wurtzite AlAs (space group P63mc) was studied in rSCAN, where its E_form equals -0.64 eV atom⁻¹. When AlAs (F-43m) is measured, the formation enthalpy is -120 kJ/mol, or -0.6 eV/atom. A neutral interstitial H atom (H_i) in Ga6P5As (space group P3m1) (48-atom cell) was studied in DFT-PBEsol (remark: doubtful), where its total spin magnetic moment of the cell equals 0.496 μ_B and its largest local spin magnetic moment μ_spin equals 0.014 μ_B. Nb4Zn3Al6Si3 (space group Pmm2) was studied in DFT-PBEsol, where its DOS within ~0.4 eV of E_F equals 0.275 states/eV per atom. Within DFT-PBE, Hf3NbN4 (space group Pm-3m) is found to have a lattice constant a of 4.515 Å. AlBNSb (space group R3m) was studied in PET-OMat-S (machine-learned potential), where its cell volume per atom equals 14.9 Å³ per atom. Within DFT-PBE, the neutral Si vacancy (V_Si) (site 1 of 4) in GeSi2N4 (space group Pm) (28-atom cell, from the pure elements) is found to have a defect formation energy of 11.12 eV. Within DFT-PBE, the (111) surface of Cu (space group Fm-3m) (10.5 Å film) is found to have a DOS within ~0.2 eV of E_F of 0.326 states/eV per atom. Within rev-vdW-DF2, a sheet of BP (space group Fmm2) (5 layers) is found to have an E_vac − E_CBM of 4.70 eV. LuFe2B2C (space group Fmmm) was studied in DFT (LDA), where its DOS within ~0.4 eV of E_F equals 0.585 states/eV per atom, its spin polarization around the Fermi energy equals -45.47 % and its largest local spin magnetic moment μ_spin equals 1.458 μ_B. Within PET-OMat-S (machine-learned potential), a neutral C antisite on the N site (C_N) in HfMoCN (space group P3m1) (36-atom cell, from the pure elements) is found to have a defect formation energy of 1.85 eV. Within DFT-PBE, Pt2GeSi(100) (space group Pmn2_1) (7.3 Å film) is found to have a mean NN distance of 2.421 Å, a separation of the film's two opposite outermost atomic planes of 5.890 Å and a minimum atomic pair distance r_min of 2.358 Å. Al on the Ge site (Al_Ge) in rhombohedral CsGeBr3 (1 in 7) was studied in DFT-r2SCAN, where its largest local spin magnetic moment μ_spin equals 0.163 μ_B. A neutral Cu antisite on the Se site (Cu_Se) in chalcopyrite CuInSe2 (32-atom cell, from the pure elements) was studied in DFT-PBEsol, where its defect formation energy equals 2.88 eV. Bi on the Zr site (Bi_Zr) in ZrTiSe4 (space group P2/m) (under +2.4% of biaxial strain in the (100) plane, 1 in 4) was studied in optB88-vdW, where its substitutional energy equals 4.18 eV. The (001) surface of NiSi (space group Pmmn) (9.4 Å film) was studied in DFT-PBEsol, where its surface energy per unit area equals 2.14 J/m². A neutral P vacancy in B2NP (space group P3m1) (36-atom cell, from the pure elements) was studied in DFT (LDA) (remark: doubtful: it includes the strain energy of another functional's geometry), where its defect formation energy equals 3.39 eV.